Simulation summary

Ni2Se6Te (space group P-31m) / PBEsol / unit-cell edge length a: 6.481 Å / cell length c: 4.868 Å / density: 6.740 g cm⁻³ / average nearest-neighbour interatomic distance: 2.471 Å / average bond length from Se to its 2 closest atoms: 2.433 Å
LaCoPt (space group Imma) / PET-OMat-S (machine-learned potential) / polycrystalline shear modulus in the Voigt-Reuss-Hill approximation: 29.20 GPa / E_Hill: 79.51 GPa / highest Γ-point phonon frequency of the simulation cell: 247.1 cm⁻¹ / Voigt-Reuss-Hill Poisson ratio ν_VRH: 0.361 / isotropic aggregate VP: 3.623 km s⁻¹ / polycrystalline transverse sound velocity: 1.688 km s⁻¹
Ir2LaYZn (space group Pmmm), 1/1 superlattice / r2SCAN / formation energy: -0.79 eV atom⁻¹
BiInMnZr6 (space group P-6) / WC (remark: doubtful: it includes the strain energy of another functional's geometry) / formation energy: -0.28 eV atom⁻¹
Au2BiIn (space group Amm2) / PET-OMAD-S (machine-learned potential) / bulk modulus B0: 82 GPa
Al2InY (space group P4/mmm) / PET-OMat-S (machine-learned potential) / bulk modulus B0: 63 GPa
Al2CoNiTi (space group Pc), 2/2 superlattice / PBEsol / density: 5.564 g cm⁻³ / average nearest-neighbour interatomic distance: 2.457 Å / unit-cell edge length a: 10.17 Å / lattice parameter b: 5.492 Å / cell length c: 4.749 Å / angle between the a and c axes of the conventional cell: 98.90 degrees
CoRh3 (space group Pm-3m) / PBEsol (remark: doubtful) / magnetic moment per atom: 0.68 μB per atom
GaIr2Sn (space group P-6m2) / PET-OMat-S (machine-learned potential) / volume: 18.4 A^3/atom
Cu2ScAlO4 (space group R-3m), 1 + 1 superlattice / MACE-MPA-0+D3(BJ) (machine-learned potential) / volume: 11.4 A^3/atom
TiCrMo2C2N2 (space group P-3m1), 2 + 2 superlattice / r2SCAN / magnetic moment per atom: 0.11 μB per atom
Fe3Hf2IrTi2 (space group P4mm), 2/2 superlattice / PBEsol / density: 11.92 g cm⁻³ / average nearest-neighbour interatomic distance: 2.599 Å / unit-cell edge length a: 3.021 Å / cell length c: 12.41 Å / average bond length from Ti to its 13 closest atoms: 2.739 Å / average bond length from Hf to its 13 closest atoms: 2.826 Å
Si4TaV (space group P4/mmm), 1/1 superlattice / MACE-MPA-0 (machine-learned potential) / formation energy: -0.42 eV atom⁻¹
FSeY (space group C2/m) / r2SCAN / hole eff. mass (directional harmonic avg.): 0.850 mₑ
MoPt2 (space group Immm) / OFR2 / electronic DOS in a window of about ±0.4 eV centered on the Fermi energy: 0.599 states/eV per atom
CrTi2 (space group I4/mmm) / PBEsol / electronic DOS in a window of about ±0.4 eV centered on the Fermi energy: 1.639 states/eV per atom
Al4NiPt (space group Pmmn), 2/2 superlattice / MACE-MPA-0 (machine-learned potential) / polycrystalline shear modulus in the Voigt-Reuss-Hill approximation: 41.09 GPa / E_Hill: 109.5 GPa / Voigt-Reuss-Hill Poisson ratio ν_VRH: 0.333 / isotropic aggregate VP: 5.176 km s⁻¹ / polycrystalline transverse sound velocity: 2.593 km s⁻¹ / Debye temperature from elastic constants: 341.0 K
SSb2Se2, two-dimensional crystal / LDA / EA: 4.89 eV
PtRh2Ti4 (space group R-3m) / HISS+SOC / electronic DOS in a window of about ±0.4 eV centered on the Fermi energy: 0.756 states/eV per atom
Al4CoFe (space group P4/mmm) / LDA / electronic DOS in a window of about ±0.4 eV centered on the Fermi energy: 0.440 states/eV per atom / spin polarization near the Fermi level: -5.91 % / maximum local spin moment: 0.207 Bohr magnetons
IrGe (space group Pnma) / optB86b-vdW / 589 nm reflectivity: 45.01 % / extinction coefficient κ (λ = 589 nm): 2.318 / RI at 193 nm: 2.124 / extinction coefficient κ (λ = 193 nm): 2.727
CdFe3 (space group Pm-3n) / MACE-MPA-0 (machine-learned potential) / formation energy: 0.36 eV atom⁻¹
MgZnC (space group P3m1), 3 + 3 superlattice / PBEsol / density: 4.616 g cm⁻³ / average nearest-neighbour interatomic distance: 2.229 Å / unit-cell edge length a: 3.725 Å / cell length c: 9.136 Å / average bond length from Mg to its 4 closest atoms: 2.295 Å / average bond length from Zn to its 4 closest atoms: 2.270 Å
CGePb (space group I4_1md) / PBEsol (remark: doubtful: the cell's symmetry or starting geometry may have kept it from a lower structure) / volume: 20.0 A^3/atom
BaHI (space group P4/nmm) / LDA / formation energy: -1.67 eV atom⁻¹
Hf2SeTe (space group Pmc2_1) / r2SCAN / volume: 22.1 A^3/atom
FeRuN4 (space group P2/m), 1 + 1 superlattice / HSE06 / calculated band gap Eg: 0.00 eV
B2 RhAl (space group Pm-3m) / r2SCAN / unit-cell edge length a: 2.977 Å / density: 8.172 g cm⁻³ / average nearest-neighbour interatomic distance: 2.578 Å / average bond length from Al to its 8 closest atoms: 2.578 Å; vs lab value: a = 2.98 Å (CsCl type), density = 8.1 g/cm³ (X-ray)
CdMnSe2 (space group P-3m1), 1/1 superlattice / r2SCAN / maximum local spin moment: 4.342 Bohr magnetons
NbPd2Ta (space group Pccm), 2/2 superlattice / PET-MAD-S 1.6 (machine-learned potential) / polycrystalline shear modulus in the Voigt-Reuss-Hill approximation: 46.02 GPa / E_Hill: 127.6 GPa / Voigt-Reuss-Hill Poisson ratio ν_VRH: 0.386 / isotropic aggregate VP: 4.495 km s⁻¹ / polycrystalline transverse sound velocity: 1.937 km s⁻¹ / Debye temperature from elastic constants: 256.1 K
CoNiSc2Zn2 (space group Pmma), 1/1 superlattice / PBEsol / electronic DOS in a window of about ±0.4 eV centered on the Fermi energy: 0.850 states/eV per atom
CoNiPtSi3 (space group R3m) / LDA / electronic DOS in a window of about ±0.4 eV centered on the Fermi energy: 0.486 states/eV per atom